First-principles data

Formula; Space group; Case; Theory; Remark; Result
reaction Ru(C2H5)Cp(CO)2* → Ru(cyclo[CCHCHCHCH])(C2H5)(CO)2* + H* on Ru(10-15) precovered with 8.9 CO per nm²; -; 1.69 nm² cell; harmonic transition-state theory on r2SCAN+rVV10//rev-vdW-DF2; "the same calculation in rev-vdW-DF2 missed its lab check on clean surfaces' barriers; the barrier may be far too high, as the path may not begin at the reactant's lowest pose; any barrier to entering the layer is left out; may be too fast, as any rise to the separated fragments isn't counted"; log10 of the reactive sticking probability at 300 °C, assuming no blocking by the layer 0.0
interstitial H near the interface of ZrO2/SiO2 on Si(001); -; 1.4 Å into the amorphous ZrO2 from interface 3, the second interface of SiO2 with ZrO2, bonded to 1 O at charge +1, bonded to 2 Zr at charge -1; HSE06 hybrid DFT; "one site in one model; one charge is only metastable; the H stays a proton, with its electrons on the stack's own atoms; this method missed its lab check; includes rebonding"; "E − Ev of Si for the vertical 0 → +1 transition 0.43 eV; lattice relaxation energy following the vertical 0 → +1 transition 0.93 eV; mass-weighted distortion ΔQ (+1/0) 3.7 amu^½ Å"
α-GaN; -; Fe–Li complex (FeGa–LiGa), charge -1, spin 3, about Cs symmetry, nucleus: Fe with 4 N at 1.88 to 2.00 Å, part of the defect and with the most spin; DD-PBE0 on HSE06 geometries; "transition-metal guests' couplings missed their lab check; a state with opposed spins is lower; not HSE06's ground state; the orbital term is left out, and may be large"; "A_iso(⁵⁷Fe) -11.4 MHz; axial component T of the ⁵⁷Fe hyperfine tensor (A∥ = a_iso + 2T) -0.16 MHz"
wurtzite AlN; P63mc; Be on Al's site next to Sc on Al's site, charge 0, C1 symmetry, atom: the defect's Be, with 3 N as neighbours; HSE06 at r2SCAN's lattice; -; largest wavenumber from the one-atom partial Hessian (rest of the lattice frozen) 700 cm^-1
H-adsorbed cubic TaN(100) (θ = 15.6 H/nm², initially adsorbate-free surface); -; reaction H(g) → H(surface), 0.77 nm² cell; rev-vdW-DF2//r2SCAN+rVV10; "not checked against measurements; a rebuilt layer, which a real surface needn't reach; r2SCAN+rVV10's magnetism here may be an artefact; the slab may be too thin; the starting surface has a lower form"; integral reaction energy at this coverage, averaged from zero coverage -2.75 eV
gaseous ScCp2H⁺; -; doublet, rearranged, cation of: bis(cyclopentadienyl)hydridoscandium; ωB97X-D3(BJ); -; "distance between the closest pair of scandium and carbon atoms 2.331 Å; distance between the closest pair of scandium and hydrogen atoms 2.299 Å"
gas-phase ion-pair formation e⁻ + MnEt(CO)4 → Mn(CO)4⁻ + C2H5⁺ + e⁻; -; -; ωB97M-V//ωB97X-D3(BJ); "not checked against measurements; far from the other functionals"; reaction threshold energy from thermochemistry at 0 K 8.72 eV
dissociation of adsorbed Al(CH3)Cl2 into adsorbed AlCl2 and CH3 on the Al-terminated NiAl(100) surface; -; -; optB88-vdW//rev-vdW-DF2; this method puts whole depositions too far uphill; ΔrE for separately adsorbed species 0.15 eV
Au self-diffusion along the Σ9 (114)[1-10] symmetric tilt grain boundary in fcc Au; -; -; r2SCAN meta-GGA; this method missed its lab check; "activation energy Q for diffusion parallel to [1-10], incl. any defect formation 0.60 eV; activation energy Q for diffusion parallel to [22-1], incl. any defect formation 0.76 eV"
gas-phase dissociative ionization e⁻ + SbH(tBu)2 → Sb(tBu)2 + H⁺ + 2 e⁻; -; -; B2GP-PLYP-D3(BJ)//ωB97X-D3(BJ); not checked against measurements; reaction threshold energy from thermochemistry at 0 K 16.33 eV
gallium vacancy near the interface of HfO2 with the (110) surface of GaAs; -; 7.1 Å into the GaAs from interface 2, the lower (110) face of GaAs against HfO2, at a site bonded to 4 As; TASK; "one site in one model; the defect moves or rebonds away from this site; the same calculation in HSE06 missed its lab check"; +1/-2 CTL relative to the GaAs VBM 0.25 eV
additional N atom in a-Ru70Ta30; -; mean over cells, no tunneling; r2SCAN + harmonic transition-state theory; "not checked against measurements; the glass itself settled at a site, which makes this unsure; a most stable site has a host atom moved to another place, and a lower one may have been missed; for H in metallic glasses such barriers are mostly above the measured ones; a learned potential made the glass; may be off by several orders of magnitude"; "log10 of the diffusion coefficient in m²/s at 25 °C -35.8; log10 of the diffusion coefficient in m²/s at 100 °C -29.9; log10 of the diffusion coefficient in m²/s at 400 °C -19.5"
the reaction Ir(CF3C(O)CC(CF3)O)(CO)2* → Ir(CO)2* + CF3C(O)CC(CF3)O* on Ir(100); -; -; RPBE//rev-vdW-DF2; -; activation energy (Ea) relative to the adsorbed reactant state 0.15 eV
MoSi2; I4/mmm; Y on Si's site, rich limits set by the pure elements or spontaneous vacancies, ignoring other compounds; PBEsol on r2SCAN geometries; "not checked against measurements; may not be converged with the cell's size"; "defect formation energy of dissolved Y, Mo-rich chemical potentials, bulk Y reference 2.29 eV; defect formation energy of dissolved Y, Si-rich chemical potentials, bulk Y reference 3.19 eV"
H-containing amorphous SiOCN (11 at.% H, simulated as Si40O40N18C10H14); -; reaction Si-N + H2S → Si-SH + H-N of one molecule with one Si-N bond, at one 1.74 Å bond picked as typical, with the attacked Si bonded to 2 O and 2 N, and the leaving N to 3 Si at angles of 107° and 124° to the bond; transition-state theory on r2SCAN+rVV10; "not checked against measurements; the glass is a bond-switching model; rough, as the saddle's unstable mode wasn't resolved; no tunnelling or back reaction"; "log10 of the frequency factor in s⁻¹ at 25 °C, zero-point term included 10.4; log10 of the rate constant in s⁻¹ from the pre-reaction complex at 400 °C -9.9; base-10 logarithm of the per-bond reaction rate in s⁻¹ under equilibrium with the gas phase (p = 1 bar, T = 400 °C) -12.5; log10 of the frequency factor in s⁻¹ at 400 °C, zero-point term included 10.6; log10 of the rate constant in s⁻¹ from the pre-reaction complex at 900 °C -1.2; base-10 logarithm of the per-bond reaction rate in s⁻¹ under equilibrium with the gas phase (p = 1 bar, T = 900 °C) -5.2"
hydroxylated (0001) slab of hexagonal La2O3 (OH coverage: 10.0 nm⁻²); -; "surface O atom (bonded to H and 3 La; donating an H bond to O; 0.1 Å below the adsorbate-free surface's top heavy atom) beside the adsorbed product of the step O-H* + O-Hf(C5H5)(NMe2)2* → (O)2Hf(C5H5)(NMe2)* + HNMe2 (earlier: HfCp(NMe2)3 binds at O-H and loses NMe2 as HNMe2), coverage 0.83 per nm²"; PBEsol ΔSCF on r2SCAN+rVV10 geometries; "its lab check passed, but had no case like this; one of several forms of this termination; the surface is metastable, as it has a lower form; the substrate's O line converged slowly; the product may have lower forms; a little less sure, as it converged slowly"; EB(O 1s) − EB(substrate O 1s) 1.66 eV
B4 ZnO; -; Pt-for-Zn substitution (PtZn), neutral, 2 unpaired electrons, Pt relaxed off the site, 1e20 defects/cm³; r2SCAN + T-matrix and Boltzmann transport; "this method missed its lab check; leaves out scattering by the defect's spin or reorientation; rough, as an atom is too loosely held to be harmonic"; "average phonon-defect relaxation rate 1/τ at 1.5 THz, force-constant change only 22 ns⁻¹; average phonon-defect relaxation rate 1/τ at 2 THz, force-constant change only 22 ns⁻¹; average phonon-defect relaxation rate 1/τ at 3 THz, force-constant change only 42 ns⁻¹; average phonon-defect relaxation rate 1/τ at 4 THz, force-constant change only 47 ns⁻¹"
In-Ga-Zn oxide (amorphous, 1:2:1 metal atomic ratio); -; "Zn atom (bonded to 4 O; 3.95 Å from the defect) at interstitial H (charge -1; as H on metal; nearest metals In at 1.7 Å, Ga at 1.8 Å, Ga at 2.5 Å, Zn at 3.1 Å and Ga at 3.4 Å)"; LAK on r2SCAN geometries; "such values missed their lab check; a learned potential made the glass; usually not the lowest form at this charge; includes a lasting rearrangement of the glass"; ⁶⁷Zn quadrupole coupling C_Q (eQV_zz/h) -23.1 MHz
diamond cubic Si; Fd-3m, #227; As–Ni complex (As_Si–Ni_i), net spin 0 μB at charge +1 and 1 μB at charge 0; HSE06 hybrid DFT; "the pair isn't bound at some charges; depends on the cell's size; such values missed their lab check"; 0 K emission peak width (FWHM) for capture of a VBM hole by the 0 charge state 0.04 eV
Ti3SiC2; P63/mmc, #194; Mo diffusion by exchange with a vacancy, on Si's site, paired with a vacancy of Si; optB86b-vdW on r2SCAN geometries; "the same calculation in r2SCAN missed its lab check; diffusion in real samples may be far faster"; Ea for diffusion, equilibrium cv, vs. bulk Si 3.18 eV
amorphous In-Ga-Zn oxide (In:Ga:Zn = 5:1:6); -; "O atom (bonded to 1 In and 2 Zn; 3.06 Å from the defect) at an O vacancy with one H 2.7 Å away (charge -1; as H on metal; the missing O was bonded to 1 In, 1 Ga and 1 Zn; the metals nearest to the vacant site are Ga at 1.6 Å, Zn at 1.7 Å, In at 2.3 Å, Zn at 3.2 Å and Zn at 3.7 Å)"; HSE06 on r2SCAN geometries; "such values missed their lab check; a learned potential made the glass; it may ionize in a larger cell; metals trap two of the electrons, and in HSE06 such forms are almost never as stable as charge +1"; ¹⁷O C_Q -2.86 MHz
In-Ga-Zn oxide (amorphous, 4:1:1 metal atomic ratio); -; "O atom (bonded to 4 In; 3.85 Å from the defect) at interstitial H (charge +1; as a hydroxyl; nearest metals Zn at 2.5 Å, In at 2.6 Å, In at 2.6 Å, In at 3.3 Å and Zn at 3.4 Å)"; LAK on r2SCAN geometries; "such values missed their lab check; a learned potential made the glass"; ¹⁷O C_Q -2.85 MHz
substitutional indium (In_Hf) near the interface in an amorphous HfO2-on-InGa3Zn2O8 stack, both layers amorphous; -; 2.2 Å into the amorphous HfO2 from interface 2, at a site bonded to 6 O, Fermi level at the VBM of amorphous InGa3Zn2O8, against tetragonal In and hcp Hf; HISS; "one site in one model; a hybrid's energy for a metal is a doubtful reference; not checked against measurements"; "defect formation energy in charge state +1 6.08 eV; defect formation energy in charge state 0 8.03 eV; defect formation energy in charge state -1 9.45 eV"
polar orthorhombic ZrO2 (space group 29) with cation-site In at 6.25% and compensating O vacancies on 1.56% of the O sublattice; -; (111) film at 0% biaxial strain, one quasi-random Zr30In2O63 cell, uniform polarization reversal with the polar and spacer layers swapping roles; r2SCAN+rVV10; -; "cell volume per cation at the saddle point 34.06 Å^3; calculated band gap (at the transition state) 4.0 eV"
rutile GeO2; P42/mnm; Au on Ge's site, charge -1, spin 1, about D2h symmetry, nucleus: O with 3 Ge at 1.85 to 1.90 Å, 4.39 Å from the atom with the most spin, mean of 2 alike; HSE06 hybrid DFT; -; l = 1 component of the spin population in the atom's PAW sphere 0.009 electrons
beta-Si3N4; -; B–O complex (BSi–ON), on the N site with 3 Si neighbours at a mean 1.74 Å, net spin 1 μB at charge -1 and 0 μB at charge -2, in a metastable form at charge -1; DD-r2SCAN + one-dimensional multiphonon theory with HSE06 coupling; "one charge is never the lowest (negative U); the pair isn't bound at some charges; from an extrapolated curve; other routes probably dominate; such values missed their lab check badly, and real capture can be far faster"; direct NMP hole capture cross section, 300 K, charge state -2 2e-23 cm²
In2O3 with an amorphous structure; -; "O atom (bonded to 4 In; 3.44 Å from the defect) at interstitial H (charge -1; as H on metal; nearest metals In at 2.0 Å, In at 2.1 Å, In at 2.4 Å, In at 2.8 Å and In at 3.3 Å)"; HSE06 on r2SCAN geometries; "such values missed their lab check; a learned potential made the glass; usually not the lowest form at this charge"; ¹⁷O C_Q -2.16 MHz
CoSi2; Fm-3m; randomly placed Si vacancies, 12.1 per 100 lattice sites, or 18% of the Si sites, begun with parallel moments, atoms at rest, averaged over directions, two spin channels in parallel; PBEsol + Kubo-Greenwood; "spin mixing could raise it; the true value may be far higher, owing to localization; the lattice partly rebuilt itself on relaxing; a cell changed shape, which a film might not allow; not fully relaxed"; "residual electrical resistivity 267 μΩ·cm; residual electrical resistivity normalized by defect concentration 22 μΩ cm per % of sites"
aqueous-phase hydrolysis of the W-O linkage by H3O⁺ in the WO2(OH)-OWO2OH cluster representing WO3; -; 1 further explicit water, etchant at 1 mol/L, hydrolysis; PBE0-D3(BJ)/SMD//B3LYP-D4; "this method missed its lab check; includes the metal's uptake of water; the metal may hold too few waters; with so few waters the separated reactants lie too high, so the etchant seems too reactive; forms with a further bridge, which can be much lower, were left out"; "G(reactant complex) − G(separated reactants) at 25 °C 13.0 kJ mol⁻¹; Gibbs energy ΔG of the post-reactive complex relative to the reactants at infinite separation (25 °C) 35.3 kJ mol⁻¹"
the reaction NiCl2* → NiCl* + Cl* on Ni/Si-terminated NiSi(111) precovered with 7.8 Ni per nm²; -; 1.16 nm² cell; harmonic transition-state theory on optB88-vdW//rev-vdW-DF2; "the same calculation in rev-vdW-DF2 missed its lab check on clean surfaces' barriers; the barrier may be too high, as the path starts above the reactants' lowest state; the saddle has no imaginary mode on a rigid slab"; "300 °C reverse rate constant per site at unit coverages, log10(k/s⁻¹) 8.9; log10 of the fraction of gas-phase collisions with the surface that lead to reaction at 300 °C 0.0"
a-InZnO (In:Zn = 1:3); -; "O atom (bonded to 1 In and 2 Zn; 2.73 Å from the defect) at interstitial H (charge -1; as H on metal; nearest metals Zn at 1.6 Å, Zn at 1.7 Å, Zn at 2.7 Å, In at 2.9 Å and Zn at 3.2 Å)"; r2SCAN meta-GGA; "such values missed their lab check; a learned potential made the glass; usually not the lowest form at this charge; includes a lasting rearrangement of the glass"; "¹⁷O C_Q -3.33 MHz; electric field gradient asymmetry parameter 0.77"
MoO2I2* → MoO2I* + I* on Mo(321) precovered with 5.4 Al/nm²; -; 1.11 nm² cell; harmonic transition-state theory on rev-vdW-DF2; "this method missed its lab check on clean surfaces' barriers; it may split as it lands; may be too fast, as any rise to the separated fragments isn't counted"; "log10 of the forward rate coefficient in s⁻¹ at 200 °C 10.1; log10 of the forward rate coefficient in s⁻¹ at 300 °C 10.6; log10 of the forward rate coefficient in s⁻¹ at 400 °C 10.9"